Calculated properties

Within DFT-PBEsol, GaBAl4N6 (Cm, no. 8) is found to have a static dielectric constant ε0 of 9. Within hybrid DFT (HSE06), YTiRu2 (P4/mmm, no. 123) is found to have a wavenumber of the lowest-lying optical phonon at the Brillouin zone centre (negative if imaginary) of 126.0 1/cm. Sc2SnSb (R-3m, no. 166) was studied in hybrid DFT (HSE06), where its bulk modulus B equals 67 GPa. Within HSEsol, BaAg2AlSn (Imm2) is found to have an average DOS within approximately ±0.2 eV of the Fermi level of 0.326 states/eV per atom. Within DFT-PBEsol, ordered Mg0.25Cd0.5Zn0.25Se (P-42m, no. 111) is found to have a C13 of 46.60 GPa, a C33 of 65.94 GPa, a C44 of 25.38 GPa, a ν (Hill average) of 0.352, a vL (polycrystal) of 3.919 km/s and a transverse sound velocity vt of the polycrystalline aggregate of 1.874 km/s. ordered Hf0.5Zr0.5Se1.5Te0.5 (P3m1, no. 156) was studied in HSE06+D3(BJ), where its average DOS within approximately ±0.2 eV of the Fermi level equals 0.113 states/eV per atom. Within DFT (r2SCAN), Ag2LiGaF6 (Fm-3m) is found to have a formation energy from the elements of -2.3 eV/atom. LuAu5 (F-43m) was studied in HSEsol, where its average DOS within approximately ±0.2 eV of the Fermi level equals 0.482 states/eV per atom. Within hybrid DFT (HSE06), V2MoSi (Ama2) is found to have a formation energy from the elements of -0.6 eV/atom. Cd4STe3 (Cm) was studied in optB88-vdW, where its formation energy from the elements equals -0.4 eV/atom. Within OFR2, ZrGeSb (P4/nmm, no. 129) (+2% [001] uniaxial strain) is found to have a V/N of 21 Å3/atom. MoRu (P4/nmm, no. 129) was studied in DFT (r2SCAN) (remark: doubtful), where its bare c-axis plasma frequency ωp,c equals 3.909 eV and its bulk resistivity × MFP, c direction equals 13.67 10⁻¹⁶ Ω m². beta-WB (-2.4% [010] uniaxial strain) was studied in hybrid DFT (HSE06), where its average DOS within approximately ±0.2 eV of the Fermi level equals 0.305 states/eV per atom, its mean carrier speed at the Fermi energy equals 7.913 10⁵ m/s, its total energy per atom referenced to zero strain equals 8.605 meV atom⁻¹ and its σ (uniaxial, tension positive) equals -11.81 GPa. TiLi2 (P6/mmm) was studied in hybrid DFT (HSE06), where its bulk modulus B equals 38 GPa. Within PET-OMat-S+D3(BJ) (machine-learned potential), ordered LiIn0.5Ga0.5O2 (I-4, no. 82) (under 3 GPa pressure) is found to have a wavenumber of the lowest-lying optical phonon at the Brillouin zone centre (negative if imaginary) of 148.6 1/cm. Within vdW-DF2, Ca3Fe2PbO9 (P-3m1) is found to have an average DOS within approximately ±0.4 eV of the Fermi level of 0.271 states/eV per atom, a spin polarization P close to the Fermi level of -62.84 % and a maximum local spin moment of 2.325 μ_B. ordered Sn0.8Ge0.2S (I4, no. 79) was studied in SevenNet-l3i5 (machine-learned potential), where its V/N equals 24 Å3/atom. Within HSEsol, TaTi3Mo4 (Pmm2) (on the lattice of TaW3Mo4) is found to have an average DOS within approximately ±0.2 eV of the Fermi level of 0.829 states/eV per atom. Within LAK, MnHfSb2 (P-3m1) is found to have an average DOS within approximately ±0.4 eV of the Fermi level of 0.362 states/eV per atom, a spin polarization P close to the Fermi level of -0.18 % and a maximum local spin moment of 4.028 μ_B. Within PET-OMat-S (machine-learned potential), Ti2Pd2NiCuZn2 (P-4m2, no. 115) (remark: without LO-TO splitting) is found to have a highest optical phonon frequency at Γ of 237 1/cm. Within DFT-PBEsol, ScIn2S4 (Imma, no. 74) is found to have an average DOS within approximately ±0.4 eV of the Fermi level of 0.399 states/eV per atom, a G_VRH of 16.14 GPa, an isotropic Young's modulus in the Voigt–Reuss–Hill (VRH) scheme of 44.63 GPa, a ν (Hill average) of 0.382, a vL (polycrystal) of 4.498 km/s and a transverse sound velocity vt of the polycrystalline aggregate of 1.964 km/s. Within DFT (r2SCAN), Ca2Rh3Ni (R-3m, no. 166) is found to have a formation energy from the elements of -0.4 eV/atom. Within MACE-MPA-0 (machine-learned potential), Co2HfSi2 (I4/mmm) is found to have a V/N of 13 Å3/atom. Ge2Si (I-4m2, no. 119) (under +3% shear between [001] and [110]) was studied in PBEsol on HSE06 bands+SOC (remark: doubtful), where its direction-averaged μe at room temperature equals 537.6 cm² V⁻¹ s⁻¹. Within DFT (r2SCAN), ordered YCl1.5I1.5 (P-6, no. 174) (remark: doubtful: it relaxed to a cell whose proportions differ from the given one's by over 8%) is found to have a formation energy from the elements of -2.2 eV/atom. Ta2O5 (Pmmn, no. 59) (lattice parameters set to V2O5 values) was studied in r2SCAN+D3(BJ), where its calculated bandgap energy equals 3.3 eV. Experiment gives unstrained Ta2O5 (phase not stated) a band gap of 4.2 eV (300 K). Within PET-OMAD-S+D3(BJ) (machine-learned potential), Ga7As6Sb (R3m, no. 160) is found to have a bulk modulus B of 67 GPa. YSbO3 (R3m) (on the lattice of InSbO3) was studied in DFT-PBEsol, where its calculated bandgap energy equals 3.2 eV. TiSSe (P-3m1) was studied in DFT (LDA), where its V/N equals 19 Å3/atom. Within hybrid DFT (HSE06), Ga2O3 (R-3, no. 148) is found to have a calculated Eg^dir of 4.850 eV. Experiment gives Ga2O3 (β, C2/m) a smallest direct gap of 4.9 eV (ARPES). NiPtCuAl (Pmmm, no. 47) (lattice parameters set to AgPtCuAl values) was studied in DFT-PBEsol (remark: without LO-TO splitting), where its highest optical phonon frequency at Γ equals 227 1/cm. Within DFT (r2SCAN), InMnVH6 (P312, no. 149) (remark: doubtful: the cell isn't fully relaxed) is found to have a C44 of 13.85 GPa, a maximum local spin moment of 1.379 μ_B, a ν (Hill average) of 0.273, a vL (polycrystal) of 3.675 km/s, a transverse sound velocity vt of the polycrystalline aggregate of 2.055 km/s and an elastic Debye temperature θD of 306.4 K.